DFT results

* Pd5Cu3 in P4/mmm: rev-vdW-DF2 (remark: doubtful: it includes the strain energy of another functional's geometry) formation energy -0.07 eV atom⁻¹
* Sn4SiGe3 in R3m, -1.5% uniaxial strain along [0001]: r2SCAN meta-GGA average transverse strain 0.348 %
* BaMgS2 in Pmmn: TASK reciprocal of the direction-averaged inverse hole effective mass 0.730 m_0
* TaFe4Au in F-43m: TM computed energy band gap 0.00 eV
* CdZn5Se4Te2 in P31m: HSE06 hybrid DFT computed lowest direct bandgap 1.893 eV
* S in C2/c, +0.75% biaxial strain in the (100) plane: TPSSh computed energy band gap 2.95 eV [experimental value: unstrained S (Fddd): band gap 2.5 eV]
* BeCo2Si in P4/mmm: HSE12s computed energy band gap 0.00 eV
* ordered Mg0.5Zn0.5Se in R3m: HSE06 hybrid DFT unit cell dimension a 4.114 Å, lattice parameter c 40.49 Å, crystal density 4.157 g/cm3, mean NN distance 2.502 Å, minimum first-shell distance around Zn 2.467 Å, largest Zn–ligand distance in the first coordination shell 2.505 Å
* BaAu3Cu2 in P6/mmm, on the lattice of BaPt3Cu2: HSE06 hybrid DFT C33 212.5 GPa, C44 44.42 GPa, Poisson's ratio (Voigt–Reuss–Hill average) 0.357, polycrystalline longitudinal elastic wave velocity v_l 3.918 km/s, polycrystalline shear wave velocity 1.847 km/s, Θ_D (elastic) 235.4 K
* Hf3SnSe7Te in P3m1, +1.6% biaxial strain in the (0001) plane: LAK computed energy band gap 0.00 eV
* Co3Cu in P-6m2, -0.8% biaxial strain in the (0001) plane: DFT-LDA computed energy band gap 0.00 eV
* MgZrCo2 in Fm-3m, +1.5% biaxial strain in the (110) plane: EAM (force field) strain energy 4.735 meV per atom, direction-averaged in-plane stress σ_ip (positive for tension) 2.990 GPa